First-principles data

a parallel bilayer of H-MoTe2 sliding from AbA BcB to AbA CaC stacking (at +1% biaxial strain, sites lettered from the bottom, anions in capitals) was studied in rev-vdW-DF2 (remark: the same calculation in r2SCAN+rVV10 missed its lab check; sensitive to the choice of valence shells), where its Frenkel–Kontorova width of a shear-type domain wall equals 3.10 nm.
Ta6Zn7 (R-3m, No. 166) (r2SCAN-optimized geometry) was studied in LAK, where its areal ballistic conductance for transport normal to the (0001) plane equals 0.299 ×10¹⁵ S/m², its areal ballistic conductance for transport normal to the (10-10) plane equals 0.207 ×10¹⁵ S/m², its areal ballistic conductance for transport normal to the (11-20) plane equals 0.206 ×10¹⁵ S/m² and its areal ballistic conductance for transport normal to the (10-11) plane equals 0.211 ×10¹⁵ S/m².